DFT results

r²SCAN run on Sr2AgIn2 (C2/m) finished: stiffness matrix element C46 = 1.5 GPa
r²SCAN run on Ir4CaB4 (P4_2/n, tetragonal) finished: stiffness matrix element C16 = 32.8 GPa
r²SCAN run on KNaV2O6 (C2/c) finished: stiffness matrix element C46 = -2.0 GPa
r²SCAN+rVV10 run on C8H34Co4N4O18P6 (P-1, triclinic) finished: stiffness matrix element C44 = 11.2 GPa, stiffness matrix element C55 = 8.3 GPa, stiffness matrix element C66 = 11.7 GPa, stiffness matrix element C14 = 4.0 GPa, stiffness matrix element C15 = -0.3 GPa, stiffness matrix element C16 = -2.3 GPa